Calculated properties

At the rev-vdW-DF2 on r2SCAN+rVV10 geometries level, one chlorine atom on suspended defect-free monolayer 1H-MoS₂ (remark: barely checked against measurements) shows an E(host) + E(free atom) − E(host + atom) at the lowest-energy site of 0.99 eV and a deepest-site energy with respect to half a Cl₂ molecule of 0.43 eV.
At the RPBE on rescaled r2SCAN geometries level, the Cl-H pair (Cl off-centre on a vacant Ru site and interstitial H) in Ru (P63/mmc) (96-site supercell) (remark: not checked against measurements; may include binding to the vacancy beside Cl) shows an E_bind for the most energetically favourable geometry found (positive if bound) of 0.287 eV.
At the PBEsol on rescaled r2SCAN geometries level, the interstitial-substitutional C-Cl pair (Cl on the Mo site) in Mo (molybdenum) (Im3̄m, no. 229) (108-site supercell) (remark: not checked against measurements; the interaction reaches far, so further shells and periodic images may matter) shows an E_bind for the most energetically favourable geometry found (positive if bound) of 0.855 eV.
At the r2SCAN+rVV10 level, single Re atom on free-standing ML 1H-MoSe₂ with a pair of nearest-neighbour vacant Se columns (remark: this method missed its lab check) shows a depth of the deepest binding site below the free-atom energy (positive if bound) of 6.12 eV, a lowest-energy-site energy with respect to bulk rhenium of 1.84 eV and a ΔE at the most stable site, relative to an adatom on the defect-free sheet of -4.80 eV.
According to HSE06-D3(BJ) on r2SCAN+rVV10 geometries, one H atom on suspended graphene with a hexagonal hexavacancy whose 6 edge carbons are substituted with O (remark: barely checked against measurements) has an E(host) + E(free atom) − E(host + atom) at the lowest-energy site of 1.49 eV, a deepest-site energy with respect to half a H₂ molecule of 0.77 eV and a ΔE vs a pristine-sheet adatom (deepest site) of -0.72 eV.
At the HSE06-D3(BJ) on r2SCAN+rVV10 geometries level, one S atom on free-standing monolayer h-BN with a four-atom hole (one B and its three neighbours) (remark: barely checked against measurements) shows an E(host) + E(free atom) − E(host + atom) at the lowest-energy site of 5.61 eV and a ΔE vs a pristine-sheet adatom (deepest site) of -4.83 eV.
At the r2SCAN+rVV10 level, single Au atom on free-standing ML 1H-MoTe₂ with one empty Te column (remark: this method missed its lab check; at its deepest site the atom has taken the place of one Mo, which it pushed off) shows a depth of the deepest binding site below the free-atom energy (positive if bound) of 3.28 eV, a lowest-energy-site energy with respect to bulk gold of 0.54 eV and a ΔE at the most stable site, relative to an adatom on the defect-free sheet of -1.89 eV.
At the RPBE on r2SCAN+rVV10 geometries level, one Cd atom on free-standing monolayer 1T-HfS2 with two S vacancies, one in each face and as close as they can be (remark: the same calculation in r2SCAN+rVV10 missed its lab check) shows a depth of the deepest binding site below the free-atom energy (positive if bound) of 0.38 eV, a penetration transition-state energy vs. free atom of 1.91 eV, a ΔE at the most stable site, relative to an adatom on the defect-free sheet of -0.56 eV and a ΔE_TS for passing through the sheet (ref. adatom on pristine sheet) of 1.73 eV.